Simulation summary

HISS run on interstitial O near the a-Al2O3/a-InGaZn4O7 interface, 0.7 Å into the amorphous Al2O3 from interface 1, bonded to 1 Al + 3 Zn at charge +1, bonded to 1 Al + 1 Ga + 1 Zn at charge -2 (remark: one site in one model; the defect moves or rebonds away from this site; not converged with the cell's size; its depth differs with its charge; the same calculation in HSE06 missed its lab check) finished: (+1/0) charge transition level above the VBM of amorphous InGaZn4O7 = 1.41 eV